Pb2ZrHfO6 (Pm) | MACE-MPA-0+D3(BJ) (machine-learned potential) | lowest optical phonon at the zone centre (negative if imaginary) -58.45 cm⁻¹
SrFCl (P4/nmm) | LDA | lattice constant a 4.027 Å | lattice constant c 6.807 Å | density 4.275 g/cm³ | mean distance to the nearest neighbour 2.628 Å [experiment: a = 4.126 Å (PbFCl type)]
ordered Ta₀.₅Nb₀.₅VO₅ (P4), under +1.12% shear between [100] and [001] | PBE | calculated smallest direct gap 1.769 eV
ordered TaGe₀.₅Si₁.₅ (C2) | PBE | calculated band gap 0.00 eV [experiment: TaGe0.5Si1.5 (alloy): band gap = 0 eV (metallic, no gap)]